Simulation summary

At the rev-vdW-DF2 level, SiH3-covered Mo/Si-terminated tetragonal MoSi2(110) (1.25 nm² cell) (remark: not checked against measurements) shows a ΔEf per adsorbate at 0.8 nm^-2 vs. SiH4(g) and H2(g), mean of -1.03 eV, a ΔEf per adsorbate at 2.4 nm^-2 vs. SiH4(g) and H2(g), mean of -1.06 eV, a ΔEf per adsorbate at 3.2 nm^-2 vs. SiH4(g) and H2(g), mean of -1.07 eV, a ΔEf per adsorbate at 4.0 nm^-2 vs. SiH4(g) and H2(g), mean of -1.07 eV, a ΔEf per adsorbate at 4.8 nm^-2 vs. SiH4(g) and H2(g), mean of -1.03 eV and a ΔEf per adsorbate at 5.6 nm^-2 vs. SiH4(g) and H2(g), mean of -0.99 eV.
At the rev-vdW-DF2 level, acac-covered Ir(111) (1.03 nm² cell, acac: acetylacetonate) (remark: not checked against measurements) shows a coverage-dependent average formation energy per adsorbate, θ = 1.0 nm⁻², relative to CH4, H2O and H2 in the gas phase of 4.19 eV, a coverage-dependent average formation energy per adsorbate, θ = 1.9 nm⁻², relative to CH4, H2O and H2 in the gas phase of 4.14 eV, a coverage-dependent average formation energy per adsorbate, θ = 2.9 nm⁻², relative to CH4, H2O and H2 in the gas phase of 4.45 eV and a coverage-dependent average formation energy per adsorbate, θ = 3.9 nm⁻², relative to CH4, H2O and H2 in the gas phase of 4.56 eV.
According to RPBE//rev-vdW-DF2, the Si-terminated RhSi(011) surface (MnP type, axes b < a < c) with adsorbed O atoms (1.58 nm² cell) (remark: not checked against measurements; the surface itself rearranges; at best metastable in rev-vdW-DF2; may be far too high, as forms that rebuild the surface were set aside) has an integral formation energy per adsorbate at 15.2 nm⁻², referred to gaseous O2 of -1.73 eV.
At the r2SCAN+rVV10//rev-vdW-DF2 level, Si-terminated TaSi2(10-12) with an adlayer of O atoms (1.53 nm² cell) (remark: not checked against measurements) shows an integral formation energy per adsorbate at 0.7 nm⁻², referred to gaseous O2 of -3.99 eV and an integral formation energy per adsorbate at 2.0 nm⁻², referred to gaseous O2 of -3.99 eV.
According to optB88-vdW//rev-vdW-DF2, an adlayer of N(CH3)2 on Si-terminated CoSi2(111) (1.12 nm² cell) (remark: not checked against measurements; the surface itself rearranges; at best metastable in rev-vdW-DF2; a forced packing, past saturation) has a coverage-dependent average formation energy per adsorbate, θ = 7.2 nm⁻², relative to CH4, NH3 and H2 in the gas phase of 2.38 eV.
At the optB88-vdW//rev-vdW-DF2 level, the (100) facet of δ-Ni2Si (b < a < c setting), Ni-terminated, with adsorbed CH2CHCH2 (1.05 nm² cell) (remark: not checked against measurements; the surface itself rearranges; a forced packing, past saturation) shows a ΔEf per adsorbate at 8.6 nm^-2 vs. CH4(g) and H2(g), mean of 3.60 eV.
According to r2SCAN+rVV10//rev-vdW-DF2, BH on Ru(10-15) (1.35 nm² cell) (remark: lies above a mixture of thinner and denser layers in rev-vdW-DF2) has a ΔEf per adsorbate at 8.9 nm^-2 vs. BH3(g) and H2(g), mean of -2.11 eV.
At the optB88-vdW//rev-vdW-DF2 level, an EtCp adlayer on Al/Co-terminated CoAl(110) (1.6 nm² cell) (remark: not checked against measurements) shows a ΔEf per adsorbate at 0.6 nm^-2 vs. CH4(g) and H2(g), mean of 5.66 eV, a ΔEf per adsorbate at 1.3 nm^-2 vs. CH4(g) and H2(g), mean of 5.67 eV, a ΔEf per adsorbate at 1.9 nm^-2 vs. CH4(g) and H2(g), mean of 5.67 eV, a ΔEf per adsorbate at 2.5 nm^-2 vs. CH4(g) and H2(g), mean of 5.74 eV and a ΔEf per adsorbate at 4.4 nm^-2 vs. CH4(g) and H2(g), mean of 6.27 eV.
According to rev-vdW-DF2, O/ScSi(010) (adatom layer, Sc/Si-terminated surface, c < a < b) (1.16 nm² cell) (remark: not checked against measurements; the surface itself rearranges; the program warned about an electronic state; may be far too high, as forms that rebuild the surface were set aside) has an integral formation energy per adsorbate at 15.5 nm⁻², referred to gaseous O2 of -4.24 eV.
At the rev-vdW-DF2 level, an adlayer of CH on Rh(211) (1.07 nm² cell) shows a ΔEf per adsorbate at 0.9 nm^-2 vs. CH4(g) and H2(g), mean of 0.53 eV, a ΔEf per adsorbate at 3.7 nm^-2 vs. CH4(g) and H2(g), mean of 0.56 eV, a ΔEf per adsorbate at 5.6 nm^-2 vs. CH4(g) and H2(g), mean of 0.59 eV, a ΔEf per adsorbate at 7.5 nm^-2 vs. CH4(g) and H2(g), mean of 0.69 eV, a ΔEf per adsorbate at 9.4 nm^-2 vs. CH4(g) and H2(g), mean of 0.83 eV and a ΔEf per adsorbate at 11.2 nm^-2 vs. CH4(g) and H2(g), mean of 0.95 eV.
According to RPBE//rev-vdW-DF2, F adlayer on γ-TiAl (110), Al termination (1.37 nm² cell) (remark: not checked against measurements; the surface itself rearranges; may be far too high, as forms that rebuild the surface were set aside) has an integral formation energy per adsorbate at 23.4 nm⁻², referred to gaseous F2 of -4.03 eV.
According to rev-vdW-DF2, the (111) facet of NiSi, Ni/Si-terminated, with adsorbed NH2 (1.16 nm² cell) (remark: not checked against measurements; the surface itself rearranges; at best metastable in rev-vdW-DF2) has a ΔEf per adsorbate at 13.8 nm^-2 vs. NH3(g) and H2(g), mean of -0.28 eV.
According to optB88-vdW//rev-vdW-DF2, an adlayer of HCOO on Mo(321) (1.11 nm² cell) has a coverage-dependent average formation energy per adsorbate, θ = 0.9 nm⁻², relative to H2O, CH4 and H2 in the gas phase of -0.59 eV, a coverage-dependent average formation energy per adsorbate, θ = 2.7 nm⁻², relative to H2O, CH4 and H2 in the gas phase of -0.62 eV, a coverage-dependent average formation energy per adsorbate, θ = 3.6 nm⁻², relative to H2O, CH4 and H2 in the gas phase of -0.49 eV, a coverage-dependent average formation energy per adsorbate, θ = 5.4 nm⁻², relative to H2O, CH4 and H2 in the gas phase of -0.39 eV, a coverage-dependent average formation energy per adsorbate, θ = 8.1 nm⁻², relative to H2O, CH4 and H2 in the gas phase of 0.00 eV and a coverage-dependent average formation energy per adsorbate, θ = 9.0 nm⁻², relative to H2O, CH4 and H2 in the gas phase of 0.18 eV.
At the rev-vdW-DF2 level, Cp-covered W(110) (1.14 nm² cell) (remark: not checked against measurements) shows a ΔEf per adsorbate at 0.9 nm^-2 vs. CH4(g) and H2(g), mean of 3.51 eV, a ΔEf per adsorbate at 1.8 nm^-2 vs. CH4(g) and H2(g), mean of 3.55 eV and a ΔEf per adsorbate at 3.5 nm^-2 vs. CH4(g) and H2(g), mean of 3.53 eV.
At the rev-vdW-DF2 level, an adlayer of TiCp on Si-terminated C49-TiSi2(021) (axes a < c < b) (1.36 nm² cell) (remark: not checked against measurements; at best metastable in rev-vdW-DF2) shows an average formation energy per adsorbate at a coverage of 4.4 nm⁻², relative to bulk Ti and gas-phase CH4 and H2 of 4.04 eV.
At the r2SCAN+rVV10//rev-vdW-DF2 level, N(CH3)2 adlayer on Al-terminated Al3Ti(110) (1.4 nm² cell) (remark: not checked against measurements; lies above a mixture of thinner and denser layers in rev-vdW-DF2) shows a coverage-dependent average formation energy per adsorbate, θ = 5.0 nm⁻², relative to CH4, NH3 and H2 in the gas phase of 1.43 eV.
According to optB88-vdW//rev-vdW-DF2, a layer of adsorbed Br atoms on Si-terminated ZrSi2(021) (c < a < b setting) (0.92 nm² cell) (remark: not checked against measurements) has an integral formation energy per adsorbate at 7.6 nm⁻², referred to gaseous Br2 of -1.75 eV, an integral formation energy per adsorbate at 8.7 nm⁻², referred to gaseous Br2 of -1.66 eV and an integral formation energy per adsorbate at 9.8 nm⁻², referred to gaseous Br2 of -1.60 eV.
According to RPBE//rev-vdW-DF2, CN adlayer on Si-terminated Mo3Si(110) (1.35 nm² cell) (remark: not checked against measurements; lies above a mixture of thinner and denser layers in rev-vdW-DF2) has a coverage-dependent average formation energy per adsorbate, θ = 3.0 nm⁻², relative to CH4, NH3 and H2 in the gas phase of 3.06 eV.
According to optB88-vdW//rev-vdW-DF2, an adsorbed CN layer on the Si-terminated (210) surface of TiSi (lattice constants b < c < a) (0.97 nm² cell) (remark: not checked against measurements) has a coverage-dependent average formation energy per adsorbate, θ = 1.0 nm⁻², relative to CH4, NH3 and H2 in the gas phase of 1.88 eV, a coverage-dependent average formation energy per adsorbate, θ = 2.1 nm⁻², relative to CH4, NH3 and H2 in the gas phase of 1.95 eV, a coverage-dependent average formation energy per adsorbate, θ = 3.1 nm⁻², relative to CH4, NH3 and H2 in the gas phase of 2.08 eV, a coverage-dependent average formation energy per adsorbate, θ = 4.1 nm⁻², relative to CH4, NH3 and H2 in the gas phase of 2.13 eV, a coverage-dependent average formation energy per adsorbate, θ = 6.2 nm⁻², relative to CH4, NH3 and H2 in the gas phase of 2.31 eV and a coverage-dependent average formation energy per adsorbate, θ = 8.2 nm⁻², relative to CH4, NH3 and H2 in the gas phase of 2.46 eV.
At the RPBE//rev-vdW-DF2 level, O adatom layer on the (111) face of nickel (0.85 nm² cell) (remark: not checked against measurements) shows an integral formation energy per adsorbate at 1.2 nm⁻², referred to gaseous O2 of -2.00 eV, an integral formation energy per adsorbate at 4.7 nm⁻², referred to gaseous O2 of -1.98 eV, an integral formation energy per adsorbate at 7.1 nm⁻², referred to gaseous O2 of -1.75 eV, an integral formation energy per adsorbate at 9.4 nm⁻², referred to gaseous O2 of -1.60 eV, an integral formation energy per adsorbate at 10.6 nm⁻², referred to gaseous O2 of -1.43 eV and an integral formation energy per adsorbate at 11.8 nm⁻², referred to gaseous O2 of -1.32 eV.
At the RPBE//rev-vdW-DF2 level, an adlayer of CN on Si-terminated NbSi2(10-12) (1.53 nm² cell) (remark: not checked against measurements; the surface itself rearranges) shows a coverage-dependent average formation energy per adsorbate, θ = 10.4 nm⁻², relative to CH4, NH3 and H2 in the gas phase of 2.98 eV.
According to optB88-vdW//rev-vdW-DF2, the (110) facet of IrAl, Al/Ir-terminated, with adsorbed NH2 (1.02 nm² cell) (remark: not checked against measurements) has a ΔEf per adsorbate at 1.0 nm^-2 vs. NH3(g) and H2(g), mean of -0.55 eV, a ΔEf per adsorbate at 3.9 nm^-2 vs. NH3(g) and H2(g), mean of -0.54 eV, a ΔEf per adsorbate at 5.9 nm^-2 vs. NH3(g) and H2(g), mean of -0.51 eV, a ΔEf per adsorbate at 7.8 nm^-2 vs. NH3(g) and H2(g), mean of -0.49 eV and a ΔEf per adsorbate at 8.8 nm^-2 vs. NH3(g) and H2(g), mean of -0.37 eV.
According to rev-vdW-DF2, Cl-covered RhAl(110) surface with Al/Rh termination (atomic Cl adlayer) (1.01 nm² cell) (remark: not checked against measurements) has an integral formation energy per adsorbate at 8.9 nm⁻², referred to gaseous Cl2 of -1.81 eV and an integral formation energy per adsorbate at 11.9 nm⁻², referred to gaseous Cl2 of -1.37 eV.
At the optB88-vdW//rev-vdW-DF2 level, CH on Cu(111) (0.9 nm² cell) (remark: the surface itself rearranges; at best metastable in rev-vdW-DF2) shows a ΔEf per adsorbate at 8.9 nm^-2 vs. CH4(g) and H2(g), mean of 2.53 eV.
According to optB88-vdW//rev-vdW-DF2, atomic C adsorbed on Si-terminated PtSi(011) (axes b < a < c) (1.58 nm² cell) (remark: not checked against measurements; the surface itself rearranges) has a ΔEf per adsorbate at 10.1 nm^-2 vs. CH4(g) and H2(g), mean of 3.24 eV.
According to optB88-vdW//rev-vdW-DF2, Al-terminated Al3Ta(110) with an adlayer of Ta atoms (1.4 nm² cell) (remark: not checked against measurements; lies above a mixture of thinner and denser layers in rev-vdW-DF2) has an adsorbate formation energy averaged over the layer, 2.9 nm⁻², taking Ta(s) as the zero of energy for Ta of 1.18 eV, an adsorbate formation energy averaged over the layer, 4.3 nm⁻², taking Ta(s) as the zero of energy for Ta of 1.32 eV, an adsorbate formation energy averaged over the layer, 7.2 nm⁻², taking Ta(s) as the zero of energy for Ta of 1.05 eV, an adsorbate formation energy averaged over the layer, 8.6 nm⁻², taking Ta(s) as the zero of energy for Ta of 0.89 eV, an adsorbate formation energy averaged over the layer, 11.5 nm⁻², taking Ta(s) as the zero of energy for Ta of 0.90 eV and an adsorbate formation energy averaged over the layer, 12.9 nm⁻², taking Ta(s) as the zero of energy for Ta of 0.85 eV.
According to r2SCAN+rVV10//rev-vdW-DF2, an adlayer of atomic Al on Al-terminated RuAl(100) (1.07 nm² cell) (remark: not checked against measurements; at best metastable in rev-vdW-DF2) has an adsorbate formation energy averaged over the layer, 14.9 nm⁻², taking Al(s) as the zero of energy for Al of 0.05 eV and an adsorbate formation energy averaged over the layer, 16.7 nm⁻², taking Al(s) as the zero of energy for Al of 0.16 eV.
According to RPBE//rev-vdW-DF2, tetragonal WSi2(112) slab with Si termination and a CHC adsorbate layer (1.24 nm² cell) (remark: not checked against measurements; the surface itself rearranges) has a ΔEf per adsorbate at 11.3 nm^-2 vs. CH4(g) and H2(g), mean of 4.12 eV and a ΔEf per adsorbate at 12.9 nm^-2 vs. CH4(g) and H2(g), mean of 4.28 eV.
At the r2SCAN+rVV10//rev-vdW-DF2 level, the (110) facet of NiAl, Al/Ni-terminated, with adsorbed OH (0.94 nm² cell) (remark: not checked against measurements; the surface itself rearranges) shows a ΔEf per adsorbate at 12.8 nm^-2 vs. H2O(g) and H2(g), mean of -1.00 eV and a ΔEf per adsorbate at 14.9 nm^-2 vs. H2O(g) and H2(g), mean of -0.97 eV.
According to optB88-vdW//rev-vdW-DF2, the (100) facet of CoSi, Co/Si-terminated, with adsorbed CHC (1.17 nm² cell) (remark: not checked against measurements) has a ΔEf per adsorbate at 0.9 nm^-2 vs. CH4(g) and H2(g), mean of 3.22 eV, a ΔEf per adsorbate at 1.7 nm^-2 vs. CH4(g) and H2(g), mean of 3.34 eV, a ΔEf per adsorbate at 2.6 nm^-2 vs. CH4(g) and H2(g), mean of 3.28 eV, a ΔEf per adsorbate at 4.3 nm^-2 vs. CH4(g) and H2(g), mean of 3.21 eV and a ΔEf per adsorbate at 5.1 nm^-2 vs. CH4(g) and H2(g), mean of 3.20 eV.
According to optB88-vdW//rev-vdW-DF2, an adlayer of CuCp on Al-terminated θ-CuAl2(001) (1.83 nm² cell) (remark: not checked against measurements; the surface itself rearranges) has an average formation energy per adsorbate at a coverage of 3.8 nm⁻², relative to bulk Cu and gas-phase CH4 and H2 of 5.46 eV, an average formation energy per adsorbate at a coverage of 4.4 nm⁻², relative to bulk Cu and gas-phase CH4 and H2 of 5.57 eV, an average formation energy per adsorbate at a coverage of 4.9 nm⁻², relative to bulk Cu and gas-phase CH4 and H2 of 5.73 eV and an average formation energy per adsorbate at a coverage of 5.5 nm⁻², relative to bulk Cu and gas-phase CH4 and H2 of 5.87 eV.
According to r2SCAN+rVV10//rev-vdW-DF2, N-terminated ε-TaN(10-11) with an adsorbed layer of NH2 (1.12 nm² cell) (remark: not checked against measurements; the surface itself rearranges; at best metastable in rev-vdW-DF2; a forced packing, past saturation) has a ΔEf per adsorbate at 12.5 nm^-2 vs. NH3(g) and H2(g), mean of -0.71 eV.